DFT results

r2SCAN+U run on Cu3Ta4O12 (space group Im-3, No. 204) finished: ΔHf = -2.51 eV per atom
r2SCAN+U run on BaCr2Si2O7 (space group Pnma, No. 62), temperature: 600 (remark: without scattering by spins) finished: maximum directional κL at 600 K from the r2SCAN+U phonon Boltzmann transport equation = 2.04 W/(m K), average lattice thermal conductivity of the isotopically pure crystal at 600 K (BTE, r2SCAN+U) = 1.64 W/(m K), a-axis lattice thermal conductivity κ_lat at 600 K (r2SCAN+U, phonon BTE) = 1.12 W/(m K), b-axis κL at 600 K from the phonon BTE with r2SCAN+U = 2.04 W/(m K), κL along c at 600 K (r2SCAN+U, phonon BTE) = 1.71 W/(m K)
Boltzmann equation in r2SCAN+rVV10, with S's mass set to 79 run on Mg2SeS (space group R-3m), temperature: 300, mass of: S, mass: 79.0 finished: Tr(κph)/3 at T = 300 K from the phonon Boltzmann equation at the r2SCAN level, with one atomic species assigned a different mass = 7.36 W/(m K), lattice thermal conductivity along the most conductive direction at 300 K (BTE, r2SCAN, atomic mass of one element changed) = 8.39 W/(m K), smallest principal component of the lattice thermal conductivity tensor at 300 K from the Boltzmann transport equation with r²SCAN and a modified mass for one element = 6.84 W/(m K), ratio of κph along the most conductive direction to that along the least conductive at 300 K with one element assigned a different mass (Boltzmann transport, r²SCAN meta-GGA) = 1.23, orientationally averaged lattice thermal conductivity κl at 300 K with monoisotopic elements and mass substitution on one species (Peierls–Boltzmann equation, r2SCAN) = 7.55 W/(m K), r²SCAN BTE mode-averaged phonon linewidth normalized by frequency at 300 K with mass substitution on one element = 2.75 %
HSE06 with spin-orbit coupling run on Sb2As2Te5S (space group R3m, No. 160) finished: energy gap Eg from the HSE06 hybrid functional with spin–orbit interaction = 0.14 eV, spin splitting at the top of the valence band with the HSE06 hybrid functional = 124 meV, linear spin-splitting coefficient at the valence band maximum (HSE06) = 2.82 eV Å, proportion of Rashba-type spin texture at the VB edge calculated with HSE06 = 100 %, proportion of spin along one axis at the top of the valence band (HSE06 functional) = 50 %, overall single-axis fraction of the VBM spin texture (HSE06) = 50 %
r²SCAN run on Y2B5 (space group P21/c), (11-1) surface finished: surface formation energy = 1.65 J m⁻²
r2SCAN+rVV10 run on In4SbAs3 (space group P-43m, No. 215) finished: B0 = 56 GPa
the Bethe-Salpeter equation (on r2SCAN's bands) run on KTb2AgSe4 (space group Cmcm, No. 63) finished: BSE binding energy of the lowest singlet exciton = 0.229 eV, energy of the lowest singlet exciton relative to the lowest triplet = 4.2 meV, energy difference ΔE between the first non-dark singlet state and the lowest singlet state = 23 meV
r²SCAN run on MgTi5N6 (space group C2/m, No. 12) finished: r2SCAN electron-phonon resistivity at 300 K in the lowest-resistivity direction = 19.12 micro-ohm cm, resistivity anisotropy ρ_max/ρ_min (r2SCAN) = 1.92, r2SCAN electron-phonon resistivity at 77 K in the Ziman approximation = 1.68 micro-ohm cm, temperature coefficient of the phonon-limited resistivity at 300 K = 0.457 % per K, Drude mean free time of electrons at 300 K from the r2SCAN functional = 7.1 fs, unscreened plasma frequency ωp from the r²SCAN functional = 5.18 eV
GGA-PBEsol run on Sc2TiN3 (space group Immm, No. 71) finished: shear modulus G = 186 GPa, Young's modulus = 443 GPa
r²SCAN run on Ba2MgSb2O8 (space group C2/m, No. 12) finished: B0 = 96 GPa
GGA-PBEsol run on cubic BaZrO3 (space group Pm-3m) finished: magnetization M = 0.00 μB/atom
r²SCAN run on Li4RhN2 (space group P63/mmc, No. 194) finished: crystal density = 3.77 g cm⁻³, energy relative to the most stable decomposition products = 78 meV/atom, atomisation energy per atom = 3.35 eV per atom, DOS at EF = 0.26 per eV per atom
r²SCAN run on MgHf4TiCo5Sb5Te (space group P3m1, No. 156) finished: volume per atom = 19.7 A^3/atom
r2SCAN+rVV10 run on Sc2OS (space group P63/mmc, No. 194), (0001) surface finished: vacuum work function = 3.58 eV
r²SCAN run on Bi6MoO12 (space group R-3, No. 148) finished: ΔHf = -1.48 eV per atom
GGA-PBEsol run on Mg2HfZr3N6 (space group C2/m, No. 12), (131) surface finished: vacuum work function = 2.48 eV
GGA-PBEsol run on Hg2Ta3Se6 (space group P3m1, No. 156), (0001) surface finished: surface formation energy = 0.06 J m⁻²
Boltzmann equation in r2SCAN run on BeSiS3 (space group P-42m, No. 111) finished: coherence fraction κC/(κP + κC) at 300 K from r2SCAN BTE calculations = 1.81 %, anisotropy factor κ_lat(max)/κ_lat(min) at T = 300 K from the BTE with the r2SCAN meta-GGA = 1.11, smallest principal value of the lattice thermal conductivity tensor at 300 K calculated with the r²SCAN functional = 11.9 W/(m K), average relative linewidth ⟨Γ/ω⟩ at 300 K from the r2SCAN phonon Boltzmann equation = 0.60 %, average κL at 300 K (BTE, r2SCAN) = 12.30 W/(m K)
r²SCAN run on Mg2AgB3 (space group P-3m1, No. 164) finished: volume per atom = 11.7 A^3/atom
r²SCAN run on HfAl2Si (space group I4/mmm), (112) surface finished: vacuum work function = 4.28 eV
r²SCAN run on MgFeCo2 (space group Fm-3m, No. 225) finished: crystal density = 6.75 g cm⁻³, energy relative to the most stable decomposition products = 202 meV/atom, atomisation energy per atom = 3.87 eV per atom, DOS at EF = 0.84 per eV per atom
Boltzmann equation in r2SCAN+rVV10 run on 2H-tungsten sulfide selenide (space group P63mc, No. 186), temperature: 300 finished: average κ_lat (r2SCAN+vdW, 300 K) = 59.5 W/(m K), lowest principal lattice thermal conductivity at 300 K from the phonon Boltzmann equation with r2SCAN force constants = 3.24 W/(m K), anisotropy factor κ_lat(max)/κ_lat(min) at T = 300 K from the BTE with the r2SCAN meta-GGA = 27.01, average relative linewidth ⟨Γ/ω⟩ at 300 K from the r2SCAN phonon Boltzmann equation = 0.17 %, coherence fraction κC/(κP + κC) at 300 K from r2SCAN BTE calculations = 0.02 %
r²SCAN run on Na2PdS2 (space group Cmc21, No. 36) finished: volume per atom = 19.8 A^3/atom
r²SCAN run on K2SrSnSeS3 (space group Cc, No. 9) finished: ΔHf = -1.41 eV per atom
derived from the Boltzmann equation for a metal (on r2SCAN's electron-phonon coupling, with PBEsol's spin-orbit correction) run on OsIr3Al4 (space group P4/mmm) finished: electronic thermal conductivity at 300 K = 198 W/(m K)
r2SCAN+rVV10 run on RaHfSe3 (space group C2/m, No. 12) finished: computed E_gap = 0.22 eV
r²SCAN run on CaLa3Rh8 (space group R3m, No. 160), (11-26) surface finished: surface formation energy = 1.58 J m⁻²
r²SCAN run on Mo5B6 (space group Cmmm, No. 65) finished: shear modulus G = 204 GPa, Young's modulus = 505 GPa
Boltzmann equation in r2SCAN, with Ta's mass set to 92.9 run on behierite (tantalum orthoborate), temperature: 300, mass of: Ta, mass: 92.9 finished: off-diagonal share of the phonon thermal conductivity at 300 K from r2SCAN Boltzmann transport with one atomic species assigned a different mass = 0.99 %, four-phonon scattering fraction for heat-carrying modes at 300 K from the Boltzmann transport equation with r2SCAN and an altered atomic mass for one element = 2.1 %, mean free path above which phonons carry half of the heat at 300 K (Boltzmann transport equation, r²SCAN, altered mass for one element) = 136.7 nm, r2SCAN phonon thermal conductivity in the a direction at 300 K from Boltzmann transport theory with one element's mass artificially altered = 43.34 W/(m K), b-axis lattice thermal conductivity at 300 K (BTE, r2SCAN) with the atomic mass of one element changed = 43.34 W/(m K), phonon thermal conductivity in the c direction at 300 K from the BTE with r2SCAN force constants and one element assigned a different mass = 55.45 W/(m K)
GGA-PBEsol run on Ni12B3P (space group Pm, No. 6), (001) surface, no spin finished: surface formation energy = 2.49 J m⁻²
r2SCAN with spin-orbit coupling, by independent particles and with the shift to HSE06's gap, at long wavelengths run on LiMg11HgAu5Al6O24 (space group P-1, No. 2), gap: HSE06, wavelength: 589, thickness: 500 finished: independent-particle refractive index with SOC in the long-wavelength limit = 2.28, static birefringence Δn (IPA, with SOC) = 0.351
r2SCAN+rVV10 run on Zn7(CN2)6(OH)F (space group Imm2, No. 44), (100) surface finished: surface formation energy = 0.60 J m⁻²